Calculated properties

When the gas-phase reaction MoOCl4 + Si(OOH)(OSiH3)3 → Mo(OOSi(OSiH3)3)(OH)Cl4 (second reactant: a molecular model of a hydroperoxide; surface modeled: silica) is calculated with transition-state theory with Eckart tunneling on PW6B95-D3(BJ)//ωB97X-D3(BJ) (remark: not checked against measurements; another of the model's groups binds in the highest saddle, which may lie too low), the log10 of the high-pressure-limit rate constant (cm³ molecule⁻¹ s⁻¹) at 100 °C is -29.6, the log10 of the high-pressure-limit rate constant (cm³ molecule⁻¹ s⁻¹) at 200 °C is -27.2, the log10 of the high-pressure-limit rate constant (cm³ molecule⁻¹ s⁻¹) at 300 °C is -25.5 and the log10 of the high-pressure-limit rate constant (cm³ molecule⁻¹ s⁻¹) at 400 °C is -24.3.
We ran transition-state theory with Eckart tunneling on r2SCAN-D4//ωB97X-D3(BJ) on the CuI + CH3 → Cu + CH3I abstraction channel in the gas phase (remark: not checked against measurements) and found that its log10 of the high-pressure-limit rate constant (cm³ molecule⁻¹ s⁻¹) at 100 °C is -18.5, its log10 of the high-pressure-limit rate constant (cm³ molecule⁻¹ s⁻¹) at 200 °C is -16.9, its log10 of the high-pressure-limit rate constant (cm³ molecule⁻¹ s⁻¹) at 300 °C is -15.9 and its log10 of the high-pressure-limit rate constant (cm³ molecule⁻¹ s⁻¹) at 400 °C is -15.2.
When the gas-phase reaction Al(CH3)3 + cyclo[CH2SiH2CH2SiH2] → Al(CH2SiH2CH2SiH2CH3)(CH3)2 (second reactant: a molecular model of a carbosilane ring of two Si; surface modeled: a low-k organosilicate) is calculated with transition-state theory with Eckart tunneling on PW6B95-D3(BJ)//ωB97X-D3(BJ) (remark: not checked against measurements), the log10 of the high-pressure-limit rate constant (cm³ molecule⁻¹ s⁻¹) at 100 °C is -27.2, the log10 of the high-pressure-limit rate constant (cm³ molecule⁻¹ s⁻¹) at 200 °C is -24.6, the log10 of the high-pressure-limit rate constant (cm³ molecule⁻¹ s⁻¹) at 300 °C is -22.9 and the log10 of the high-pressure-limit rate constant (cm³ molecule⁻¹ s⁻¹) at 400 °C is -21.7.
We ran transition-state theory with Eckart tunneling on ωB97M-V//ωB97X-D3(BJ) on the gas-phase reaction Hf(MeCp)2(CH3)2 + B(OH)(OSiH3)2 → Hf(OB(OSiH3)2)(MeCp)2(CH3) + CH4 (second reactant: a molecular model of boron's hydroxyl; surface modeled: silica) (remark: not checked against measurements) and found that its log10 of the high-pressure-limit rate constant (cm³ molecule⁻¹ s⁻¹) at 100 °C is -20.8, its log10 of the high-pressure-limit rate constant (cm³ molecule⁻¹ s⁻¹) at 200 °C is -20.2, its log10 of the high-pressure-limit rate constant (cm³ molecule⁻¹ s⁻¹) at 300 °C is -19.7 and its log10 of the high-pressure-limit rate constant (cm³ molecule⁻¹ s⁻¹) at 400 °C is -19.4.
We ran transition-state theory with Eckart tunneling on r2SCAN-D4//ωB97X-D3(BJ) on the gas-phase protolysis Cu(iPr-amd) + N2H4 → Cu(NH2NH) + HiPr-amd (HiPr-amd: N,N'-diisopropylacetamidine, iPr-amd: N,N'-diisopropylacetamidinate) (remark: the same calculation in ωB97M-V missed its lab check on rates; in ωB97M-V at 300 °C it's limited by the products' separation, so only an upper bound; overstated, as the saddle lies below the reactants; the pair may be trapped as a complex) and found that its log10 of the high-pressure-limit rate constant (cm³ molecule⁻¹ s⁻¹) at 100 °C is -16.3, its log10 of the high-pressure-limit rate constant (cm³ molecule⁻¹ s⁻¹) at 200 °C is -14.5, its log10 of the high-pressure-limit rate constant (cm³ molecule⁻¹ s⁻¹) at 300 °C is -13.4 and its log10 of the high-pressure-limit rate constant (cm³ molecule⁻¹ s⁻¹) at 400 °C is -12.5.
We ran transition-state theory with Eckart tunneling on r2SCAN-D4//ωB97X-D3(BJ) on the gas-phase reaction MoOCl4 + C6H5OH → Mo(OC6H5)(OH)Cl4 (second reactant: a molecular model of a phenolic hydroxyl; surface modeled: an oxidised carbon mask, or a resist) (remark: not checked against measurements) and found that its log10 of the high-pressure-limit rate constant (cm³ molecule⁻¹ s⁻¹) at 100 °C is -25.4, its log10 of the high-pressure-limit rate constant (cm³ molecule⁻¹ s⁻¹) at 200 °C is -23.5, its log10 of the high-pressure-limit rate constant (cm³ molecule⁻¹ s⁻¹) at 300 °C is -22.1 and its log10 of the high-pressure-limit rate constant (cm³ molecule⁻¹ s⁻¹) at 400 °C is -21.2.
When the ligand redistribution RhCl(PF3)2(g) + SiH2Cl2(g) → RhH(PF3)2(g) + SiHCl3(g) is calculated with transition-state theory with Eckart tunneling on ωB97M-V//ωB97X-D3(BJ) (remark: not checked against measurements; overstated, as the saddle lies below the reactants), the log10 of the high-pressure-limit rate constant (cm³ molecule⁻¹ s⁻¹) at 100 °C is -9.8, the log10 of the high-pressure-limit rate constant (cm³ molecule⁻¹ s⁻¹) at 200 °C is -10.7, the log10 of the high-pressure-limit rate constant (cm³ molecule⁻¹ s⁻¹) at 300 °C is -11.5 and the log10 of the high-pressure-limit rate constant (cm³ molecule⁻¹ s⁻¹) at 400 °C is -12.1.
We ran transition-state theory with Eckart tunneling on PBE0-D3(BJ)//ωB97X-D3(BJ) on SiH2Cl2 + CF3 → SiHCl2 + CHF3 (abstraction, gas phase) and found that its log10 of the high-pressure-limit rate constant (cm³ molecule⁻¹ s⁻¹) at 100 °C is -14.2, its log10 of the high-pressure-limit rate constant (cm³ molecule⁻¹ s⁻¹) at 200 °C is -13.9, its log10 of the high-pressure-limit rate constant (cm³ molecule⁻¹ s⁻¹) at 300 °C is -13.8 and its log10 of the high-pressure-limit rate constant (cm³ molecule⁻¹ s⁻¹) at 400 °C is -13.6.
We ran transition-state theory with Eckart tunneling on PW6B95-D3(BJ)//ωB97X-D3(BJ) (ωB97X-V for some structures) on the gas-phase reaction MoO2Br2 + SiH(NH2)3 → MoH(O)2Br + SiBr(NH2)3 (second reactant: a molecular model of a hydride on nitride; surface modeled: silicon nitride) (remark: not checked against measurements; another of the model's groups binds in the highest saddle, which may lie too low) and found that its log10 of the high-pressure-limit rate constant (cm³ molecule⁻¹ s⁻¹) at 100 °C is -18.8, its log10 of the high-pressure-limit rate constant (cm³ molecule⁻¹ s⁻¹) at 200 °C is -18.3, its log10 of the high-pressure-limit rate constant (cm³ molecule⁻¹ s⁻¹) at 300 °C is -17.9 and its log10 of the high-pressure-limit rate constant (cm³ molecule⁻¹ s⁻¹) at 400 °C is -17.7.
We ran transition-state theory with Eckart tunneling on r2SCAN-D4//ωB97X-D3(BJ) on the gas-phase reaction Ru(C2H5)Cp(CO) + C6H5OH → RuH(OC6H5)(C2H5)Cp(CO) (second reactant: a molecular model of a phenolic hydroxyl; surface modeled: an oxidised carbon mask, or a resist) (remark: not checked against measurements) and found that its log10 of the high-pressure-limit rate constant (cm³ molecule⁻¹ s⁻¹) at 100 °C is -23.6, its log10 of the high-pressure-limit rate constant (cm³ molecule⁻¹ s⁻¹) at 200 °C is -22.0, its log10 of the high-pressure-limit rate constant (cm³ molecule⁻¹ s⁻¹) at 300 °C is -21.0 and its log10 of the high-pressure-limit rate constant (cm³ molecule⁻¹ s⁻¹) at 400 °C is -20.2.
We ran transition-state theory with Eckart tunneling on PW6B95-D3(BJ)//ωB97X-D3(BJ) on the gas-phase reaction Si(CH3)3(N(CH3)2) + Si(NH2)4 → Si(CH3)3(NH2) + Si(NH2)3(N(CH3)2) (second reactant: a molecular model of an amino group; surface modeled: silicon nitride) (remark: not checked against measurements) and found that its log10 of the high-pressure-limit rate constant (cm³ molecule⁻¹ s⁻¹) at 100 °C is -32.6, its log10 of the high-pressure-limit rate constant (cm³ molecule⁻¹ s⁻¹) at 200 °C is -29.4, its log10 of the high-pressure-limit rate constant (cm³ molecule⁻¹ s⁻¹) at 300 °C is -27.3 and its log10 of the high-pressure-limit rate constant (cm³ molecule⁻¹ s⁻¹) at 400 °C is -25.7.
When the ligand redistribution AlH(CH3)2(g) + SiH2I2(g) → Al(CH3)2I(g) + SiH3I(g) is calculated with transition-state theory with Eckart tunneling on ωB97M-V//ωB97X-D3(BJ) (remark: not checked against measurements; overstated, as the saddle lies below the reactants), the log10 of the high-pressure-limit rate constant (cm³ molecule⁻¹ s⁻¹) at 100 °C is -15.5, the log10 of the high-pressure-limit rate constant (cm³ molecule⁻¹ s⁻¹) at 200 °C is -15.4, the log10 of the high-pressure-limit rate constant (cm³ molecule⁻¹ s⁻¹) at 300 °C is -15.2 and the log10 of the high-pressure-limit rate constant (cm³ molecule⁻¹ s⁻¹) at 400 °C is -15.1.